Calculated properties

[r2SCAN+rVV10 shifted to the HSE06 gap] monoclinic Rb₂Sn₃Cl₈ (C2/m, No. 12): lowest photon energy with direct absorption coefficient α_dir ≥ 1 μm⁻¹ = 3.77 eV, calculated optical absorption onset relative to E_g = 0.16 eV, lowest photon energy with direct absorption coefficient α_dir ≥ 10 μm⁻¹ = 4.14 eV, optical absorption coefficient for vertical transitions at a wavelength of 589 nm = 0.00 per μm, ideal solar conversion efficiency of a 0.5 micron thick PV cell without phonon-assisted absorption = 0.3 %
[r2SCAN shifted to the HSE06 gap] rhombohedral Ba₃W₂O₉ (R3̄c, No. 167): lowest photon energy with direct absorption coefficient α_dir ≥ 1 μm⁻¹ = 5.24 eV, calculated optical absorption onset relative to E_g = 0.20 eV, lowest photon energy with direct absorption coefficient α_dir ≥ 10 μm⁻¹ = 5.41 eV, optical absorption coefficient for vertical transitions at a wavelength of 589 nm = 0.00 per μm, ideal solar conversion efficiency of a 0.5 micron thick PV cell without phonon-assisted absorption = 0.0 %
[r2SCAN shifted to the HSE06 gap] monoclinic MgGa₂O₄ (Cm, No. 8): lowest photon energy with direct absorption coefficient α_dir ≥ 1 μm⁻¹ = 4.67 eV, calculated optical absorption onset relative to E_g = 0.11 eV, lowest photon energy with direct absorption coefficient α_dir ≥ 10 μm⁻¹ = 5.51 eV, optical absorption coefficient for vertical transitions at a wavelength of 589 nm = 0.00 per μm, ideal solar conversion efficiency of a 0.5 micron thick PV cell without phonon-assisted absorption = 0.0 %
[r2SCAN shifted to the HSE06 gap] tetragonal Li₂CaH₄ (I4₁/amd, No. 141): lowest photon energy with direct absorption coefficient α_dir ≥ 1 μm⁻¹ = 3.48 eV, calculated optical absorption onset relative to E_g = 0.32 eV, lowest photon energy with direct absorption coefficient α_dir ≥ 10 μm⁻¹ = 3.91 eV, optical absorption coefficient for vertical transitions at a wavelength of 589 nm = 0.00 per μm, ideal solar conversion efficiency of a 0.5 micron thick PV cell without phonon-assisted absorption = 1.2 %
[r2SCAN+rVV10 shifted to the HSE06 gap] triclinic P₂S₇ (P1̄, No. 2): lowest photon energy with direct absorption coefficient α_dir ≥ 1 μm⁻¹ = 2.84 eV, calculated optical absorption onset relative to E_g = 0.11 eV, lowest photon energy with direct absorption coefficient α_dir ≥ 10 μm⁻¹ = 3.27 eV, optical absorption coefficient for vertical transitions at a wavelength of 589 nm = 0.00 per μm, ideal solar conversion efficiency of a 0.5 micron thick PV cell without phonon-assisted absorption = 5.9 %
[r2SCAN+U shifted to the HSE06 gap] LiCoPO4 (Pnma): lowest photon energy with direct absorption coefficient α_dir ≥ 1 μm⁻¹ = 5.16 eV, calculated optical absorption onset relative to E_g = 0.60 eV, lowest photon energy with direct absorption coefficient α_dir ≥ 10 μm⁻¹ = 6.49 eV, optical absorption coefficient for vertical transitions at a wavelength of 589 nm = 0.00 per μm, ideal solar conversion efficiency of a 0.5 micron thick PV cell without phonon-assisted absorption = 0.0 %
[r2SCAN+rVV10 shifted to the HSE06 gap] monoclinic FrAuCl₄ (C2/c, No. 15): lowest photon energy with direct absorption coefficient α_dir ≥ 1 μm⁻¹ = 3.16 eV, calculated optical absorption onset relative to E_g = 0.13 eV, lowest photon energy with direct absorption coefficient α_dir ≥ 10 μm⁻¹ = 3.44 eV, optical absorption coefficient for vertical transitions at a wavelength of 589 nm = 0.00 per μm, ideal solar conversion efficiency of a 0.5 micron thick PV cell without phonon-assisted absorption = 3.0 %
[r2SCAN shifted to the HSE06 gap] Sr3TeO6 (R-3): lowest photon energy with direct absorption coefficient α_dir ≥ 1 μm⁻¹ = 5.85 eV, calculated optical absorption onset relative to E_g = 0.70 eV, lowest photon energy with direct absorption coefficient α_dir ≥ 10 μm⁻¹ = 6.20 eV, optical absorption coefficient for vertical transitions at a wavelength of 589 nm = 0.00 per μm, ideal solar conversion efficiency of a 0.5 micron thick PV cell without phonon-assisted absorption = 0.0 %